Simulation summary

Formula & Symmetry & Case & Method & Remark & Result & expt. \\
\hline
ordered Mg$_{0.75}$Zn$_{0.25}$O & Pm-3m, No. 221 & zinc-site indium, 1 out of 4 & AM05 & doubtful: it includes the strain energy of another functional's geometry & substitution energy E$_{sub}$ 2.1 eV & - \\
PbVO3 & P4mm & - & GGA-PBEsol & - & lattice constant a 3.772 Å; c-axis lattice parameter 4.664 Å & a = 3.804, c = 4.677 Å (tetragonal perovskite, neutron powder diffraction) \\